Calculated properties

Cs<sub>4</sub>Sr<sub>3</sub>Br<sub>10</sub> [I4/mmm, No. 139] | r2SCAN+rVV10 | gap slope with pressure: 129 meV/GPa | calculated gap slope with log volume: -2.26 eV | calculated least direct gap slope with log volume: -2.94 eV | hydrostatic bulk modulus: 17.6 GPa
Mg<sub>2</sub>InIrO<sub>6</sub> [R3, No. 146] | DFT-r2SCAN | gap slope with pressure: -5.3 meV/GPa | calculated gap slope with log volume: 0.90 eV | calculated least direct gap slope with log volume: 0.53 eV | log moment slope with log volume: 0.19 | hydrostatic bulk modulus: 170 GPa
Mg<sub>2</sub>CrV<sub>3</sub>O<sub>8</sub> [R-3, No. 148] | r2SCAN+U | gap slope with pressure: -8.7 meV/GPa | calculated gap slope with log volume: 1.57 eV | calculated least direct gap slope with log volume: 1.16 eV | log moment slope with log volume: 0.20 | hydrostatic bulk modulus: 180 GPa
sulvanite Cu3NbS4 [P-43m] | DFT-r2SCAN | gap slope with pressure: -1.9 meV/GPa | calculated gap slope with log volume: 0.08 eV | calculated least direct gap slope with log volume: -0.05 eV | hydrostatic bulk modulus: 43.1 GPa
C<sub>6</sub>H<sub>14</sub>O<sub>2</sub>S<sub>2</sub> [P-1, No. 2] | r2SCAN+rVV10 | gap slope with pressure: -66.4 meV/GPa | calculated gap slope with log volume: 0.80 eV | calculated least direct gap slope with log volume: 0.77 eV | hydrostatic bulk modulus: 12.1 GPa
LaZnBiO [P4/nmm, No. 129] | DFT-r2SCAN | gap slope with pressure: -1.2 meV/GPa | calculated gap slope with log volume: 0.07 eV | calculated least direct gap slope with log volume: 0.07 eV | hydrostatic bulk modulus: 59.0 GPa
GaMo<sub>4</sub>Se<sub>8</sub> [Imm2, No. 44] | DFT-r2SCAN | gap slope with pressure: -16.3 meV/GPa | calculated gap slope with log volume: 1.36 eV | calculated least direct gap slope with log volume: 0.83 eV | log moment slope with log volume: 0.59 | hydrostatic bulk modulus: 83.4 GPa
LaMnTeO<sub>6</sub> [C2/c, No. 15] | r2SCAN+U | gap slope with pressure: -1.2 meV/GPa | calculated gap slope with log volume: 0.16 eV | calculated least direct gap slope with log volume: 0.20 eV | log moment slope with log volume: 0.17 | hydrostatic bulk modulus: 133 GPa
Ba<sub>2</sub>Sr<sub>2</sub>BiSbO [I4mm, No. 107] | r2SCAN+rVV10 | gap slope with pressure: -53.9 meV/GPa | calculated gap slope with log volume: 2.18 eV | calculated least direct gap slope with log volume: 2.18 eV | hydrostatic bulk modulus: 40.4 GPa
Ca<sub>2</sub>InRh<sub>3</sub>O<sub>8</sub> [R3m, No. 160] | DFT-r2SCAN | gap slope with pressure: 12.8 meV/GPa | calculated gap slope with log volume: -1.98 eV | calculated least direct gap slope with log volume: -1.98 eV | hydrostatic bulk modulus: 155 GPa
ZnBe<sub>2</sub>Te<sub>3</sub> [Cc, No. 9] | DFT-r2SCAN | gap slope with pressure: -33.0 meV/GPa | calculated gap slope with log volume: 1.84 eV | hydrostatic bulk modulus: 55.7 GPa
Ba<sub>2</sub>Ag(PO<sub>4</sub>)<sub>2</sub> [C2/m, No. 12] | DFT-r2SCAN | gap slope with pressure: 7.0 meV/GPa | calculated gap slope with log volume: -0.43 eV | calculated least direct gap slope with log volume: -0.63 eV | log moment slope with log volume: 0.08 | hydrostatic bulk modulus: 61.8 GPa
C<sub>4</sub>H<sub>8</sub>Cl<sub>2</sub>GeO<sub>2</sub> [C2/c, No. 15] | r2SCAN+rVV10 | gap slope with pressure: -102 meV/GPa | calculated gap slope with log volume: 1.43 eV | calculated least direct gap slope with log volume: 1.64 eV | hydrostatic bulk modulus: 14.0 GPa
In(SH)S [Pmn2<sub>1</sub>, No. 31] | DFT-r2SCAN | gap slope with pressure: 108 meV/GPa | calculated gap slope with log volume: -5.60 eV | calculated least direct gap slope with log volume: -4.45 eV | hydrostatic bulk modulus: 51.7 GPa
CuCdCl<sub>4</sub>·4H<sub>2</sub>O [P-1, No. 2] | r2SCAN+rVV10 | gap slope with pressure: -55.8 meV/GPa | calculated gap slope with log volume: 1.52 eV | calculated least direct gap slope with log volume: 1.50 eV | log moment slope with log volume: 0.10 | hydrostatic bulk modulus: 27.2 GPa
C<sub>5</sub>H<sub>10</sub>Cl<sub>3</sub>MoO<sub>2</sub> [P-1, No. 2] | r2SCAN+rVV10 | gap slope with pressure: -15.4 meV/GPa | calculated gap slope with log volume: 0.18 eV | calculated least direct gap slope with log volume: 0.58 eV | log moment slope with log volume: 0.03 | hydrostatic bulk modulus: 11.4 GPa
Ba2MnS3F2 [Pnma] | DFT-r2SCAN | gap slope with pressure: 9.9 meV/GPa | calculated gap slope with log volume: -0.42 eV | calculated least direct gap slope with log volume: -0.99 eV | log moment slope with log volume: 0.25 | hydrostatic bulk modulus: 41.9 GPa
FeGa<sub>2</sub>GeO<sub>6</sub> [C2/c, No. 15] | r2SCAN+U | gap slope with pressure: 16.9 meV/GPa | calculated gap slope with log volume: -3.10 eV | calculated least direct gap slope with log volume: -3.15 eV | log moment slope with log volume: 0.01 | hydrostatic bulk modulus: 184 GPa
RhPTe [P2<sub>1</sub>3, No. 198] | DFT-r2SCAN | gap slope with pressure: 3.5 meV/GPa | calculated gap slope with log volume: -0.50 eV | calculated least direct gap slope with log volume: -0.72 eV | hydrostatic bulk modulus: 141 GPa
HfSnO<sub>4</sub> [I-4m2, No. 119] | DFT-r2SCAN | gap slope with pressure: 42.5 meV/GPa | calculated gap slope with log volume: -7.75 eV | calculated least direct gap slope with log volume: -9.75 eV | hydrostatic bulk modulus: 182 GPa
Y<sub>2</sub>CuInSe<sub>4</sub> [Cmcm, No. 63] | r2SCAN+rVV10 | gap slope with pressure: -83.8 meV/GPa | calculated gap slope with log volume: 4.40 eV | calculated least direct gap slope with log volume: 3.14 eV | hydrostatic bulk modulus: 52.5 GPa
MnSO4·H2O [C2/c] | r2SCAN+U | gap slope with pressure: 25.7 meV/GPa | calculated gap slope with log volume: -1.05 eV | calculated least direct gap slope with log volume: -1.25 eV | log moment slope with log volume: 0.02 | hydrostatic bulk modulus: 40.9 GPa
CeVSbO<sub>6</sub> [P-31c, No. 163] | r2SCAN+U | gap slope with pressure: 12.9 meV/GPa | calculated gap slope with log volume: -2.11 eV | calculated least direct gap slope with log volume: -1.56 eV | log moment slope with log volume: 0.50 | hydrostatic bulk modulus: 164 GPa
Ba<sub>2</sub>SrGa<sub>2</sub>O<sub>6</sub> [I4/mmm, No. 139] | DFT-r2SCAN | gap slope with pressure: 37.9 meV/GPa | calculated gap slope with log volume: -4.21 eV | calculated least direct gap slope with log volume: -4.26 eV | hydrostatic bulk modulus: 111 GPa